Simulation summary

1. OH-terminated amorphous Al2O3 (7.2 OH nm⁻²), reaction O-H* + PH3 → O-PH2* + H2, 1.11 nm² cell: r2SCAN+rVV10 (remark: one patch of a glass that a learned potential made; other bonds change too; the slab has a lower form) interatomic distance across the newly formed P–O bond in the relaxed product 1.61 Å